First-principles data

ordered MoS₁.₅Se₀.₅ (P3m1)
functional: PBE+D3(BJ)
Hill shear modulus: 44.84 GPa
Hill-averaged Young's modulus: 108.1 GPa
elastic stiffness constant C11: 220.0 GPa
elastic stiffness constant C12: 51.17 GPa
elastic stiffness constant C13: 11.70 GPa

SrCaPCl (P4/mmm)
functional: WC
Hill shear modulus: 30.58 GPa
Hill-averaged Young's modulus: 74.55 GPa
elastic stiffness constant C11: 72.51 GPa
elastic stiffness constant C12: 31.31 GPa
elastic stiffness constant C13: 11.41 GPa
elastic stiffness constant C33: 155.2 GPa